Calculated properties

The reaction O-[C5H10F3Si]* + Ru(EtCp)2 → O-Ru(EtCp)* + [C5H10F3Si]EtCp (Ru(EtCp)2 = bis(ethylcyclopentadienyl)ruthenium) at a full inhibitor layer of (dimethylamino)dimethyl(3,3,3-trifluoropropyl)silane (bound by SiMe2(C2H4CF3)(NMe2) + H* → SiC5H10F3* + C2H7N; 2.1 per nm²) on amorphous SiO2 with 4.1 OH per nm² (1.45 nm² cell) was studied in r2SCAN+rVV10 (remark: one patch of a glass that a learned potential made; the slab has a lower form), where its qB(reacting O, TS) from Bader charge analysis equals -1.60 e, its qB(reacting Si, TS) from Bader charge analysis equals 2.87 e, its qB(reacting Ru, TS) from Bader charge analysis equals 0.76 e and its qB(reacting C, TS) from Bader charge analysis equals -0.61 e.
The reaction O-H* + HfCpCl3 → O-Hf(C5H5)Cl2* + HCl (HfCpCl3 = trichloro(cyclopentadienyl)hafnium) at a full inhibitor layer of butanethiol (bound by BuSH + OH* → C4H9S* + H2O; 3.3 per nm²), less one molecule per cell, on OH-terminated amorphous HfO2 (6.7 OH nm⁻²) (in-plane cell area 1.19 nm²) was studied in r2SCAN+rVV10 (remark: one patch of a glass that a learned potential made), where its qB(reacting O, TS) from Bader charge analysis equals -1.27 e, its qB(reacting H, TS) from Bader charge analysis equals 0.49 e, its qB(reacting Hf, TS) from Bader charge analysis equals 2.40 e and its qB(reacting Cl, TS) from Bader charge analysis equals -0.59 e.
Within r2SCAN+rVV10, the reaction Ru(PhEt)* + H2 → RuH(PhEt)* + H* (with that H on an atom that held the fragment) on amorphous WO3 with 4.1 OH per nm² (a model of tungsten's native oxide), carrying the product of Ru(PhEt)(Et-chd) → Ru(PhEt)* + Et-chd (in-plane cell area 1.46 nm²) (remark: one patch of a glass that a learned potential made; the precursor's own reaction is doubtful) is found to have a qB(reacting O, TS) from Bader charge analysis of -1.12 e and a qB(reacting Ru, TS) from Bader charge analysis of 0.96 e.
The reaction [C3H5O]* + Ru(tmm)(CO)3 → [C3H5O]Ru(tmm)(CO)2* + CO (Ru(tmm)(CO)3 = tricarbonyl(trimethylenemethane)ruthenium) at a full inhibitor layer of acetone (bound by acetone → C3H5O* + ½ H2; 3.4 per nm²), less one molecule per cell, on TiN(100) (clean surface) (in-plane cell area 1.78 nm²) was studied in r2SCAN+rVV10, where its qB(reacting O, TS) from Bader charge analysis equals -1.25 e, its qB(reacting Ru, TS) from Bader charge analysis equals 0.83 e and its qB(reacting C, TS) from Bader charge analysis equals 0.86 e.